{"compound": "NbSi7C8", "space_group": "P3m1", "method": "PBEsol", "mean atomic volume [Å³/atom]": 10.8}
{"compound": "Ta2TiSiC4", "space_group": "P3m1", "method": "r2SCAN", "lattice constant a [Å]": 3.324, "length of lattice vector c [Å]": 10.77, "crystal density [g/cc]": 7.831, "average nearest-neighbour interatomic distance [Å]": 1.997, "shortest Si–neighbor distance in the first coordination shell [Å]": 1.899, "maximum first-shell bond length around silicon [Å]": 1.979}